Computed values

crystal & system & theory & result \\
\hline
Hf$_{0.5}$Zr$_{0.5}$O$_2$ (polar orthorhombic Pca2₁) doped with Mg on 3.12% of the cation sublattice and charge-balanced by vacancies on 1.56% of O sites & (001) layer biaxially strained by +1%, one Zr$_{16}$Hf$_{15}$MgO$_{63}$ quasirandom cell, no configurational averaging & r2SCAN+rVV10 & average Bader charge of Mg 1.77 e; average Bader charge of Hf 2.73 e; average Bader charge of Zr 2.69 e; average Bader charge of O -1.36 e \\
HfO$_2$ (polar orthorhombic Pca2₁) doped with Mg on 3.12% of the cation sublattice and charge-balanced by vacancies on 1.56% of O sites & on a (111) polar-phase template at 0% epitaxial strain, in its own energetically favored orientation, one Hf$_{31}$MgO$_{63}$ quasirandom configuration & r2SCAN+rVV10 & average Bader charge of Mg 1.77 e; average Bader charge of Hf 2.73 e; average Bader charge of O -1.37 e \\